DFT results

Compound	Space group	System	Method	Remark	Result
CuAl2	I4/mcm	Mg on Cu's site	r2SCAN meta-GGA	not checked against measurements	heat of solution of magnesium (references: bulk Mg and bulk Cu) 1.76 eV
Pd	Fm-3m, cubic	bound vacancy–sulfur pair, sulfur uptake from H2S with H2 evolution, at a site bordered by 8 Pd, counting the cost of creating the vacancy	r2SCAN meta-GGA	not checked against measurements; run without spin, though r2SCAN would give the crystal moments	energy of solution ΔE_sol (ZPE not included) 0.24 eV; solution energy E_sol including zero-point energy 0.14 eV
CoSi2	Fm-3m, cubic	Na at an interstitial site	optB86b-vdW on r2SCAN geometries	not checked against measurements	solution energy of Na relative to bulk Na 2.85 eV
TiSi2	Fddd	Au on Ti's site, rich limits set by the pure elements or spontaneous vacancies, ignoring other compounds	optB86b-vdW on r2SCAN geometries	not checked against measurements	heat of solution of bulk gold at the Ti-rich limit 2.96 eV; heat of solution of bulk gold at the Si-rich limit 1.30 eV